Computed values

Ni2AlAs [Pmn21, orthorhombic], (100)-oriented surface, 10.6 Å film
functional: GGA-PBE
average nearest-neighbor distance: 2.353 angstrom
film thickness measured between the outermost atomic centers: 9.153 angstrom
shortest nearest-neighbor distance: 2.313 angstrom